Computed values

[HSE06 on r2SCAN+rVV10 geometries] layered perovskite Sr5Ti4O13 (Ruddlesden-Popper) with 1 La in place of Sr and 1 Al in place of Ti for every 2 formula units, lowest arrangement found, stress-free, space group C2 (remark: not checked against measurements): theoretical band gap = 3.2 eV
[PBEsol on HSE06 geometries] cubic BN, nitrogen-on-boron antisite, charge -1, spin 1/2, about Cs symmetry: net spin on all the B atoms = 0.06 electrons, net spin on all the N atoms = 0.94 electrons
[DD-RSH-CAM] tetragonal perovskite PbTiO3, fluorine in an interstitial position (remark: the guest may have taken a host atom's site; this charge state isn't settled): distance from the F atom to its nearest neighbour, Ti (charge +3) = 1.86 Å
[r2SCAN+rVV10] layered hexagonal (held flat) Zn0.67Mg0.33O with Sr on 16.7% of the cation sites, stress-free, one quasi-random Zn24Mg16Sr8O48 cell (remark: not checked against measurements): lattice constant a = 3.564 Å, lattice constant c = 4.507 Å
[rev-vdW-DF2] adsorbed I atom on the Al-terminated RuAl(100) surface precovered with 13.0 O atoms/nm², 1.07 nm² cell (remark: the surface itself rearranges; the layer rearranges into a lower form than its reference; the layer has a lower arrangement that the search missed; may include a further rebuilding of the surface): shortest bond from adsorbate I to surface Al = 2.73 Å
[optB88-vdW//rev-vdW-DF2] Si2H6* + Cl* → SiH3SiH2* + HCl* on NiSi(010) (axes b < a < c) with mixed Ni/Si termination (remark: the same calculation in rev-vdW-DF2 missed its lab check; an adsorbate has partly split; the barrier may be far too high, as the path may not begin at the reactant's lowest pose): activation barrier from the separately adsorbed reactants = 1.32 eV
[HSE06 (relaxed in HSE06)] an O vacancy holding one H in amorphous In-Si oxide (In:Si = 5:1), mean over sites (remark: a learned potential made the glass; not checked against measurements; in r2SCAN it would probably ionise first at some sites): lowest single-hop barrier (charge +1, from H on metal to a hydroxyl) = 1.19 eV, lowest single-hop barrier (charge +1, H moves among the metals) = 1.36 eV
[HSE06 ΔSCF on r2SCAN geometries] monoclinic HfO2, titanium substituting for hafnium next to scandium substituting for hafnium, charge -1, atom: Sc with 7 O at 2.06 to 2.31 Å, part of the defect (remark: such values missed their lab check, which had only other elements): core-level Sc 2p binding-energy shift (relative to Sc on Hf's site at charge -1) = 0.15 eV
[DFT-PBEsol] monoclinic (P21/c) ZrO2 with Y on 6.25% of the cation sites and H on 3.12% of the anion sites, stress-free, one quasi-random Zr30Y2O62H2 cell (remark: not checked against measurements): energy relative to the polar Pca21 phase = -45.6 meV per formula unit
[r2SCAN on r2SCAN+rVV10 geometries] adsorbate-free (100) surface of Si0.5Ge0.5 with p(2×2)-ordered tilted dimers, F atom (bonded to Si of the surface; one of 2 alike) of reacted SF6 (split into F3S (on Ge), F (on Ge) and 2 × F (on Si)), coverage 0.82 per nm² (remark: one random arrangement of the alloy; other products may be lower): Bader charge of F (ground state) = -0.85 e, Bader charge of F (with the core hole, counting its charge) = -0.05 e, adsorbate's gain of Bader electrons with the core hole (which overstates the charge transfer) = 0.15
[r2SCAN ΔSCF on r2SCAN+rVV10 geometries] Ir(111) (clean surface), I atom (bonded to Ti, and to 3 Ir of the surface) of intact adsorbed TiI4, coverage 0.98 per nm² (remark: not checked against measurements; partly dissociated, with a bond stretched by over 18%; at best metastable, as a reacted form is lower): core-level I 3d5/2 binding-energy shift (relative to I bonded to Ti in gaseous titanium tetraiodide, after adding the adsorbate-free surface's work function) = -0.75 eV, initial-state part of the I 3d5/2 shift (relative to I bonded to Ti in gaseous titanium tetraiodide, after adding the adsorbate-free surface's work function) = 1.86 eV, final-state (screening) part of the I 3d5/2 shift (relative to I bonded to Ti in gaseous titanium tetraiodide, after adding the adsorbate-free surface's work function) = -2.61 eV
[r2SCAN+rVV10] alpha-As2Te3, palladium in an interstitial position: Bader charge of the Pd atom (defect charge +2) = -0.16 e, Bader charge of the Pd atom (defect charge 0) = -0.19 e